First-principles data

compound & space group & case & theory & remark & result & experiment \\
\hline
CoPdSi2 & P21 & (001) surface, 13.8 Å film & PBEsol & - & work function 4.9 eV & - \\
WVCN (11-20) & R3m & slab thickness = 7.5 Å & r2SCAN+rVV10 & - & work function 4.3 eV & - \\
Al$_{6}$SbP$_{2}$As$_{3}$ & P31m & - & PBE & - & hole mass (harmonic mean over directions) 0.310 m_e; shear modulus (Hill average) 39.65 GPa; Young's modulus (Hill average) 99.57 GPa; highest zone-centre vibration of the computed cell 414.3 cm⁻¹; Poisson's ratio (Hill average) 0.256; Vickers hardness (empirical estimate) 5.987 GPa & - \\
AlGa$_{5}$As$_{3}$Sb$_{3}$ & R3 & Fe$_{\mathrm{Ga}}$ (site 3 of 3), 1 in every 10 substituted & PET-OMat-S (machine-learned potential) & - & substitution energy 1.7 eV & - \\
R-niobium pentoxide (100) & - & slab thickness = 12.9 Å & RPBE & doubtful: it includes the strain energy of another functional's geometry & surface energy 0.4 J/m2 & - \\
Pd$_{4}$Y$_{3}$ & R-3 & Ni$_{\mathrm{Pd}}$ (site 2 of 3), 1 in every 16 substituted & PBEsol & - & substitution energy 1.1 eV & - \\
tin antimonide (100) & I-4m2 & slab thickness = 12.1 Å & PBE & - & theoretical band gap 0.0 eV & bulk SnSb (phase not stated): band gap 0 eV (a metal, no gap) \\
In$_{4}$TeSe$_{2}$S & P3m1 & Se$_{\mathrm{S}}^{0}$ (site 1 of 2), 48-atom simulation cell & HSE06@PBE & - & theoretical widest gap near the Fermi level 0.754 eV; theoretical gap between filled and empty levels 0.754 eV & - \\
InSc$_{2}$N$_{3}$ (001) & Immm & slab thickness = 19.2 Å & PET-OMAD-S (machine-learned potential) & - & surface energy 2.7 J/m2 & - \\
Cd8SSeTe6 & Pmm2 & neutral Te-site vacancy (VTe) (site 3 of 3), 32-atom cell, from the pure elements & r2SCAN & doubtful: it includes the strain energy of another functional's geometry & defect formation energy 2.8 eV & - \\
Al$_{2}$Ga$_{2}$P$_{3}$As (010) & Cm & slab thickness = 3.9 Å & HSE06@PBE & - & electron affinity 3.5 eV & - \\
Si2CGe & R3m & - & LDA & doubtful: it includes the strain energy of another functional's geometry & energy of formation 0.3 eV/atom & - \\